DD-RSH-CAM predicts that a Br dopant on an O site (BrO) in trigonal YOF has a r_min(Br–Y), charge state q = +1 of 2.61 Å, an off-centre displacement of the Br atom at charge +1 of 0.45 Å, a r_min(Br–Y), charge state q = 0 of 2.64 Å, an off-centre displacement of the Br atom at charge 0 of 0.46 Å, a r_min(Br–Y), charge state q = -1 of 2.64 Å and an off-centre displacement of the Br atom at charge -1 of 0.48 Å.